Computed values

At the harmonic transition-state theory on rev-vdW-DF2 level, N₂O* → NO* + N* on Ir(111) at a MeCp precoverage of 1.9 nm⁻² (1.61 nm² cell) (remark: this method missed its lab check on clean surfaces' barriers; the barrier may be too high, as the path starts above the reactants' lowest state) shows a log10 k_fwd (s⁻¹) at 200 °C of 6.6, a log10 k_fwd (s⁻¹) at 300 °C of 7.8, a log10 k_fwd (s⁻¹) at 400 °C of 8.6, a log10(k_rev/s⁻¹) at 300 °C, per site at unit coverages of -1.4 and a log10 of the reactive sticking probability at 300 °C, assuming no blocking by the layer of -1.3.